First-principles data

formula, symmetry, system, functional, remark, result
Ti4Nb4Mo7Pb, "Imma, #74", well-separated dopants, MACE-MPA-0 (machine-learned potential), -, E(pair) − E(isolated defects) 0.770 eV
MgZrPtPd, F-43m, "In substituting for Mg, 1 in 8", r2SCAN+SOC, -, average DOS within approximately ±0.4 eV of the Fermi level 0.555 states/eV per atom
CoC4N2H4Cl2, -, "neutral missing C atom in a sheet, 26-atom supercell", DFT (LDA), -, net spin magnetic moment per cell 6 μB; max. atomic spin moment ms 2.501 μB
InAl2B2As5(11-20) surface, "R3m, #160", slab thickness = 5.7 Å, HISS, -, VBM depth below vacuum 5.01 eV
BaMg3, P63/mmc, "(0001) surface, 8.0 Å film", DFT-HSE06, -, workfunction 2.42 eV
ZrNbFe2AsP, "Pmn21, #31", -, PBEsol+DMFT, -, maximum long-time d-shell magnetic moment in the paramagnetic phase 0.294 μB; highest instantaneous on-site magnetic moment of the d electrons 1.748 μB; effective mass enhancement 1.345
Cu2MoBr6, R-3, "sheet, 1 layer", HSE06+D3(BJ), -, VBM depth below vacuum 6.63 eV
PbSnSeTe, "P2/m, #10", -, DFT-r2SCAN, -, volume per atom 31.1 A^3/atom
TaAs, "I41md, #109", "Zr substitutional on Ta, on 1 of 18 sublattice sites", SevenNet-l3i5+D3(BJ) (machine-learned potential), -, substitutional energy -1.09 eV
lithium niobate-type ZnGeO3, -, "Ga substitutional on Ge, on 1 of 8 sublattice sites", DFT-HSE06, -, calculated E_gap (HOMO-LUMO) 0.000 eV
ordered BiSbS0.5Te2.5, "P2/m, #10", -, r2SCAN+rVV10, doubtful: it includes the strain energy of another functional's geometry, ΔHf -0.22 eV atom⁻¹
Sn2GeSi2, Imm2, -, DFT (LDA), -, average DOS within approximately ±0.4 eV of the Fermi level 0.084 states/eV per atom
VMn5Ga4, P4/mmm, "(110) surface, 6.0 Å film", PET-OMat-S (machine-learned potential), -, surface energy per unit area 1.43 J/m2
La2Pd3AgP4, "C222, #21", "Pt substitutional on Pd (4-fold site), on 1 of 9 sublattice sites", PET-OMat-S (machine-learned potential), -, substitutional energy 0.09 eV
LaIr4Se8, R-3m, -, TPSS, -, average DOS within approximately ±0.4 eV of the Fermi level 0.454 states/eV per atom
Ti4AuZn, P4/mmm, "Nb substituting for Ti (next to 8 Ti and 4 Zn), 1 in 16", DFT-PBEsol, -, average DOS within approximately ±0.4 eV of the Fermi level 0.812 states/eV per atom